We ran HSEsol on monoclinic SrPO3F(001) (P21/c, no. 14) (slab thickness = 10.3 Å) and found that its calculated smallest direct gap is 6.617 eV. When BiAs3Se6 (P21/m) is calculated with LDA, the calculated smallest direct gap is 0.697 eV. We ran HISS on tetragonal Na3TaS4 (I-42m, no. 121) and found that its calculated smallest direct gap is 4.472 eV. We ran HISS on orthorhombic BaMgS2(010) (Pmmn, no. 59) (slab thickness = 12.5 Å) and found that its calculated smallest direct gap is 3.405 eV. When 2H-CuAlO2(10-10) (slab thickness = 9.9 Å) is calculated with N12-SX, the calculated smallest direct gap is 3.523 eV. When orthorhombic Hg2ZnS3 (Cmc21, no. 36) is calculated with r2SCAN, the calculated smallest direct gap is 0.639 eV. When tetragonal ZnHfN2(110) (I-42d, no. 122) (slab thickness = 5.0 Å) is calculated with PBEsol, the calculated smallest direct gap is 1.354 eV. We ran HSE06 on tetragonal MgCd2Hg2S5(100) (I-4m2, no. 119) (slab thickness = 6.2 Å) and found that its calculated smallest direct gap is 2.132 eV.